Simulation summary

At the r²SCAN level, a Zn atom (bonded to 3 O and 1 H; to 4 O without the defect; 2.24 Å from the defect) at an O vacancy holding one H (charge -1; as H on metal; the missing O was bonded to 1 Ga and 2 Zn; nearest metals Ga at 1.8 Å, Zn at 2.3 Å, Zn at 2.7 Å, In at 3.1 Å and Ga at 3.8 Å) in low-density non-crystalline InGaZnO<sub>4</sub> (mass density 4.75 g/cm³) (remark: such values missed their lab check; a learned potential made the glass; metals trap two of the electrons, and in HSE06 such forms are almost never as stable as charge +1) shows a ⁶⁷Zn quadrupole coupling C_Q (eQV_zz/h) of 47.7 MHz and an asymmetry parameter of the nuclear quadrupole interaction of 0.61.
At the r²SCAN+rVV10 level, the band of the bend of OH bonded to Si (mixed with the Si-O stretch of OH bonded to Si; the lower in wavenumber of 2 such; one mode per cell) at the reacting site before the step O-H* + HfBr4 → O-HfBr3* + HBr on hydroxylated α-cristobalite SiO<sub>2</sub>(101) (single silanols, 4.9 OH/nm²) (1.6 nm² per periodic cell) (remark: such values missed their lab check in r2SCAN+rVV10) shows a vibrational frequency in the harmonic approximation of 903 cm-1 and a harmonic wavenumber with deuterium substituted for hydrogen of 660 cm-1.
According to r²SCAN+rVV10, a free-standing (110) slab of tetragonal (P42/nmc) HfO<sub>2</sub> with 6 cation layers (indexed to lattice parameters 3.6, 3.6 and 5.2 Å, both faces N-substituted, each with 1 × (2 N for 3 O) per 26 Å² cell) (remark: the same calculation in HSE06 missed its lab check; it may have no barrier to the lower form; only metastable; the k-mesh can miss a band edge) has an ionization energy from the bulk VBM averaged over both surfaces of 8.50 eV.
According to harmonic transition-state theory on optB88-vdW//rev-vdW-DF2, the reaction OH* → H* + O* on Ru(0001) (remark: the same calculation in rev-vdW-DF2 missed its lab check on barriers) has a base-10 logarithm of the forward reaction rate constant in s⁻¹ at 200 °C of 4.3, a base-10 logarithm of the forward reaction rate constant in s⁻¹ at 300 °C of 5.8, a base-10 logarithm of the forward reaction rate constant in s⁻¹ at 400 °C of 6.8 and a log10 of the reverse rate coefficient in s⁻¹ per surface site at 300 °C, for unit coverages of the reacting species of -0.7.
According to B2GP-PLYP-D3(BJ)//ωB97X-D3(BJ), gas-phase dissociative attachment (e + MgCl(NH<sub>2</sub>) → NH<sub>2</sub>⁻ + MgCl) (remark: not checked against measurements) has an E<sub>th</sub> (thermochemical, 0 K) of 2.84 eV.
At the ωB97M-V//r²SCAN+rVV10 level, MeOH adsorbed on Si(111), with one Cl on each top Si atom (coverage 0.87 per nm², intact) (remark: not checked against measurements) shows an adsorbate binding energy E<sub>b</sub> (more negative = stronger binding) of -0.21 eV.
According to transition-state theory on r²SCAN+rVV10, the reaction Mo(NMe2)4 → C8H23MoN4* + H* (by C-H scission; Mo(NMe2)4 = tetrakis(dimethylamido)molybdenum) at a full inhibitor layer of butanethiol (bound by BuSH → C4H9S* + ½ H2; 5.9 per nm²), less one molecule per cell, on bare molybdenum(110) (1.54 nm² surface unit cell, gas-phase pressure of 10 Pa) (remark: not checked against measurements; a higher saddle may lie on the way; an unconfirmed saddle; with estimated vibrations) has a log10 of the reactive sticking coefficient at 250 °C of -35.4.
At the B3LYP-D4/C-PCM with no outer waters level, the aqueous [LaF<sub>3</sub>(H<sub>2</sub>O)<sub>5</sub>] complex (distorted dodecahedral, singlet) shows a r(O–H) for the most positive H of 0.970 Å, a vibrational zero-point energy of 320.1 kJ/mol and a lanthanum coordination number (CN) of 8.